First-principles data

r2SCAN gives Ru2Rh4Pd (space group R-3m) a volume of 14 Å³/atom.
r2SCAN+U predicts that Sr3YMn2O8 (space group Amm2) has a volume of 13 Å³/atom.
r2SCAN gives TiNiPtAl (space group F-43m) a volume of 14 Å³/atom.
r2SCAN gives Cu3Cr4Ti2Se12 (space group C2/c) a volume of 20 Å³/atom.